Calculated properties

When (3-aminopropyl)triethoxysilane adsorbed on Si(100)-(2×1), with one Cl on each dimer atom (intact molecule, surface coverage 0.42 nm^-2) is calculated with r2SCAN+rVV10 (remark: not checked against measurements), the adsorption energy (negative if bound) is -0.93 eV.
We ran RPA+rSE@PBEsol//r2SCAN+rVV10 on SiCl4 on the (0001) face of β-Si3N4 carrying 6.0 Si–H and 6.0 NH per square nanometre (intact molecule, surface coverage 0.67 nm^-2) (remark: not checked against measurements) and found that its adsorption energy (negative if bound) is -0.37 eV.
We ran rev-vdW-DF2//r2SCAN+rVV10 on H2O adsorbed on a clean 4H-SiC (11-20) slab (intact molecule, surface coverage 0.93 nm^-2) (remark: the same calculation in r2SCAN+rVV10 missed its lab check; the search probably missed a loosely bound state; at best metastable, as a reacted form is lower in r2SCAN+rVV10) and found that its adsorption energy (negative if bound) is 1.86 eV.
We ran rev-vdW-DF2 on CH2NH adsorbed on Al-terminated RuAl(100) (remark: this method missed its lab check) and found that its adsorption energy E_ads (negative = bound) is -1.74 eV and its E_form (ref. CH4(g), NH3(g), H2(g)) is 0.66 eV.
When pyridine adsorbed on hydroxylated bixbyite Y2O3(111), with 3.1 bridging OH per nm² (intact molecule, surface coverage 0.52 nm^-2) is calculated with HSE06-D3//r2SCAN+rVV10 (remark: not checked against measurements), the adsorption energy (negative if bound) is -1.20 eV.
We ran HSE06-D3//r2SCAN+rVV10 on CH3Cl adsorbed on silanol-terminated α-cristobalite SiO2(101), 4.9 single (non-geminal) silanols per nm² (intact molecule, surface coverage 0.61 nm^-2) (remark: the same calculation in r2SCAN+rVV10 missed its lab check) and found that its adsorption energy (negative if bound) is -0.42 eV.
We ran r2SCAN+rVV10//rev-vdW-DF2 on chd adsorbed on Ru(0001) precovered with 1.9 C6H6 per nm² (1.59 nm² cell, chd: 1,3-cyclohexadiene) (remark: the same calculation in rev-vdW-DF2 missed its lab check on clean surfaces) and found that its adsorption energy E_ads (negative = bound) is -2.04 eV.
We ran rev-vdW-DF2 on the cyclic adsorbate cyclo[CH2CH2CH2CH2CH2] on a Co(0001) slab (remark: this method missed its lab check) and found that its adsorption energy E_ads (negative = bound) is -0.51 eV and its formation energy (reference species: CH4(g), H2(g)) is 2.95 eV.
When adsorbed C2H6 on an isolated S-deficient MoS2 monolayer, one out of every 16 upper-face S atoms being absent (intact molecule, surface coverage 0.72 nm^-2) is calculated with HSE06-D3//r2SCAN+rVV10 (remark: not checked against measurements), the adsorption energy (negative if bound) is -0.34 eV.
We ran optB88-vdW//rev-vdW-DF2 on SiI4 on the Si-terminated (021) facet of TiSi2 in the C49 structure (axis convention a < c < b) (remark: the same calculation in rev-vdW-DF2 missed its lab check; some starts fell apart, so it may be short-lived) and found that its adsorption energy E_ads (negative = bound) is -0.77 eV and its E_form (ref. HI(g), SiH4(g), H2(g)) is -3.50 eV.
When adsorbed H2 on rutile TiO2(110) after chlorination to 2.6 terminal plus 2.6 bridging Cl per nm² (intact molecule, surface coverage 0.87 nm^-2) is calculated with HSE06-D3//r2SCAN+rVV10 (remark: not checked against measurements; depends on the slab's thickness), the adsorption energy (negative if bound) is -0.23 eV.
We ran HSE06-D3//r2SCAN+rVV10 on Zr(NMe2)4 adsorbed on fluorinated α-Al2O3(0001), with 15.3 bridging F per nm² (intact molecule, surface coverage 0.73 nm^-2) (remark: not checked against measurements) and found that its adsorption energy (negative if bound) is -0.76 eV.
When benzotriazole adsorbed on TiN(111), with a full layer of O in the places of the next N, and H on one O in three (intact molecule, surface coverage 1.08 nm^-2) is calculated with vdW-DF2 (remark: not checked against measurements; an idealized termination), the adsorption energy (negative if bound) is -0.88 eV.
When H2O adsorbed on hydroxylated monoclinic ZrO2(-111), with 4.5 bridging OH per nm² (coverage 0.75 per nm², intact) is calculated with RPA@PBEsol//r2SCAN+rVV10 (remark: not checked against measurements; a bond of the surface opens), the adsorption energy (negative if bound) is -1.03 eV.
We ran r2SCAN+rVV10//rev-vdW-DF2 on atomic Cl adsorbed on Rh(211) precovered with 3.7 Cl per nm² (1.07 nm² cell) (remark: the same calculation in rev-vdW-DF2 missed its lab check on clean surfaces; the slab's lower magnetic state isn't used) and found that its adsorption energy E_ads (negative = bound) is -3.51 eV and its change in E_ads with respect to the pristine surface (positive = less strongly bound) is 0.53 eV.
When SiMe4 adsorbed on fluorinated monoclinic HfO2(001), with 7.6 bridging F per nm² (intact molecule, surface coverage 0.95 nm^-2) is calculated with r2SCAN+rVV10 (remark: not checked against measurements; one of several forms of this termination; the surface is metastable, as it has a lower form), the adsorption energy (negative if bound) is -0.62 eV.
When SiHBr3_ads on molybdenum (110) is calculated with optB88-vdW//rev-vdW-DF2 (remark: the same calculation in rev-vdW-DF2 missed its lab check; some starts fell apart, so it may be short-lived), the adsorption energy E_ads (negative = bound) is -1.04 eV and the E_form (ref. HBr(g), SiH4(g), H2(g)) is -3.40 eV.
We ran RPBE-D3//r2SCAN+rVV10 on InCl3 adsorbed on bare Ge(100), with buckled dimers (p(2×2)) (coverage 0.78 per nm², intact) (remark: the same calculation in r2SCAN+rVV10 missed its lab check; partly dissociated, with a bond stretched by over 18%; counts from the monomer, though the vapour can be largely dimers; at best metastable, as a reacted form is lower in r2SCAN+rVV10) and found that its adsorption energy (negative if bound) is -2.24 eV.
When CH3CCH adsorbed on Al-terminated theta-CuAl2(001) is calculated with RPBE//rev-vdW-DF2 (remark: the same calculation in rev-vdW-DF2 missed its lab check), the adsorption energy E_ads (negative = bound) is -1.58 eV and the formation energy (reference species: CH4(g), H2(g)) is 3.38 eV.
We ran rev-vdW-DF2 on H2S on clean Al(111) (intact molecule, surface coverage 0.91 nm^-2) (remark: the same calculation in r2SCAN+rVV10 missed its lab check) and found that its adsorption energy (negative if bound) is -0.30 eV.
We ran rev-vdW-DF2//r2SCAN+rVV10 on aniline adsorbed on Si0.5Ge0.5(100), with OH on each dimer's Si and H on its Ge, on alternate sides of the row (intact molecule, surface coverage 0.82 nm^-2) (remark: not checked against measurements; one random arrangement of the alloy) and found that its adsorption energy (negative if bound) is -0.72 eV.
We ran optB88-vdW//rev-vdW-DF2 on SiF3CH3 adsorbed on the Si-terminated NbSi2(10-12) surface (remark: the same calculation in rev-vdW-DF2 missed its lab check) and found that its adsorption energy E_ads (negative = bound) is -0.39 eV and its E_f (vs. CH4(g), SiH4(g), HF(g), H2(g)) is -4.42 eV.
When SiF3CH3 adsorbed on Ni/Si-terminated NiSi(111) is calculated with RPBE//rev-vdW-DF2 (remark: the same calculation in rev-vdW-DF2 missed its lab check), the adsorption energy E_ads (negative = bound) is 0.11 eV and the E_f (vs. CH4(g), SiH4(g), HF(g), H2(g)) is -3.27 eV.
When NH3 adsorbed on bare Au(111) (coverage 0.86 per nm², intact) is calculated with vdW-DF2 (remark: the same calculation in r2SCAN+rVV10 missed its lab check; the real surface's reconstruction is left out), the adsorption energy (negative if bound) is -0.46 eV.
We ran ωB97M-V//r2SCAN+rVV10 on MoO2Cl2 on hydroxylated hexagonal La2O3(0001) at 10.0 OH nm⁻² (intact molecule, surface coverage 0.83 nm^-2) (remark: not checked against measurements; partly dissociated, with a bond stretched by over 18%; one of several forms of this termination; the surface is metastable, as it has a lower form; a bond of the surface opens) and found that its adsorption energy (negative if bound) is -3.07 eV.
When cyclo[CH2CH2CH2CH2CH2] adsorbed on Al-terminated γ-TiAl(110) is calculated with optB88-vdW//rev-vdW-DF2 (remark: the same calculation in rev-vdW-DF2 missed its lab check), the adsorption energy E_ads (negative = bound) is -0.44 eV and the formation energy (reference species: CH4(g), H2(g)) is 3.03 eV.
We ran rev-vdW-DF2//r2SCAN+rVV10 on HfCl4 adsorbed on fluorinated rutile SnO2(110), with 4.7 terminal F and 4.7 bridging F per nm² (coverage 0.78 per nm², intact) (remark: not checked against measurements; partly dissociated, with a bond stretched by over 18%; depends on the slab's thickness; a bond of the surface opens) and found that its adsorption energy (negative if bound) is -1.05 eV.
We ran rev-vdW-DF2//r2SCAN+rVV10 on AlMe3 adsorbed on bare GaP(110) (coverage 0.80 per nm², intact) (remark: the same calculation in r2SCAN+rVV10 missed its lab check; counts from the monomer, though the vapour can be largely dimers) and found that its adsorption energy (negative if bound) is -1.18 eV.
When CF3COOH/RuO2(110), clean surface (intact molecule, surface coverage 0.85 nm^-2) is calculated with r2SCAN+rVV10 (remark: this method missed its lab check; the slab's magnetism is unchecked; the slab's magnetism is probably much exaggerated; at best metastable, as a reacted form is lower in r2SCAN+rVV10), the adsorption energy (negative if bound) is -1.44 eV.
We ran rev-vdW-DF2//r2SCAN+rVV10 on RuCp2 adsorbed on hydroxylated wurtzite ZnO(10-10), with 3.0 terminal OH, 3.0 bridging OH and 3.0 H2O per nm² (intact molecule, surface coverage 0.75 nm^-2) (remark: not checked against measurements) and found that its adsorption energy (negative if bound) is -0.55 eV.
We ran r2SCAN+rVV10 on atomic O on free-standing single-layer WS2 (0.72/nm² coverage) (remark: not checked against measurements) and found that its adsorption energy (negative if bound) is -3.25 eV and its adsorption energy with respect to 1/2 O2(g) is -0.42 eV.
When CH3CHCH2_ads on tungsten (110) is calculated with rev-vdW-DF2 (remark: this method missed its lab check), the adsorption energy E_ads (negative = bound) is -1.83 eV and the formation energy (reference species: CH4(g), H2(g)) is 1.00 eV.